Simulation summary

compound & symmetry & theory & density [g/cm³] & mean distance to the nearest neighbour [Å] & lattice constant a [Å] & lattice constant b [Å] & lattice constant c [Å] & mean distance from the Cu site to its 9 nearest neighbours [Å] \\
\hline
CeCuIn2 & Cmcm & GGA-PBEsol & 8.326 & 2.801 & 4.512 & 10.71 & 7.153 & 2.897 \\